[PBEsol] Mg3Y2Au4 [P-3m1, trigonal]: heat of formation = -0.67 eV atom⁻¹
[PBEsol] SrCaGe [F-43m, cubic]: heat of formation = -0.55 eV atom⁻¹
[WC] MgYScPd3 [I4/mmm]: heat of formation = -0.84 eV atom⁻¹
[SevenNet-l3i5 (machine-learned potential)] IrPt7Ni2 [Cm, monoclinic]: heat of formation = 0.07 eV atom⁻¹
[HSE06] Ti2AlO5 [Cmcm, orthorhombic] (remark: doubtful: it includes the strain energy of another functional's geometry): heat of formation = -3.10 eV atom⁻¹
[r2SCAN] K2PbSeTe [P2_1/m, monoclinic]: heat of formation = -1.00 eV atom⁻¹
[LDA] HMgOF [Pmn21]: heat of formation = -2.79 eV atom⁻¹
[PBEsol] RhCoNiAl3 [P3m1, trigonal]: heat of formation = -0.74 eV atom⁻¹
[r²SCAN+D4] Ga2TeSe4 [C2/m]: heat of formation = -0.50 eV atom⁻¹
[r2SCAN] MnFe2Ni2 [R-3m, rhombohedral]: heat of formation = 0.00 eV atom⁻¹
[PBEsol] SnSiO4 [Cmmm]: heat of formation = -2.12 eV atom⁻¹
[LDA] Cs2PbF2Cl2 [I4/mmm, tetragonal] (remark: doubtful: it includes the strain energy of another functional's geometry): heat of formation = -2.27 eV atom⁻¹
[r2SCAN] FrNa2AsS4 [I-42m, tetragonal]: heat of formation = -0.96 eV atom⁻¹
[PBEsol] ordered Hg0.5Zn0.5S [Cm, monoclinic]: heat of formation = -0.50 eV atom⁻¹
[r2SCAN] Ba3SiI2 [Fddd]: heat of formation = -1.43 eV atom⁻¹
[r2SCAN] ScIrCoGa [F-43m]: heat of formation = -0.63 eV atom⁻¹
[SevenNet-l3i5 (machine-learned potential)] Ti2MoNi [P4/mmm, tetragonal]: heat of formation = -0.37 eV atom⁻¹
[rMS-RPBEl] Mn2Al [I4/mmm, tetragonal] (remark: doubtful: it includes the strain energy of another functional's geometry): heat of formation = -0.15 eV atom⁻¹
[PET-OMat-S (machine-learned potential)] TaNb2MoW12 [Fmmm]: heat of formation = -0.05 eV atom⁻¹
[PBEsol] SrPb2TeSe2 [Imm2, orthorhombic]: heat of formation = -0.95 eV atom⁻¹
[rVV10] Hf2Ti2Se7Te [Pm], sheet, 1 layer: heat of formation = -1.00 eV atom⁻¹
[PET-OMat-S (machine-learned potential)] V5Si [Cmmm, orthorhombic]: heat of formation = -0.26 eV atom⁻¹
[rev-vdW-DF2] Co2Se2BrCl [P-1, triclinic] (remark: doubtful: it includes the strain energy of another functional's geometry): heat of formation = -0.53 eV atom⁻¹
[PBEsol] Zr2ZnN [Cmcm, orthorhombic]: heat of formation = -1.15 eV atom⁻¹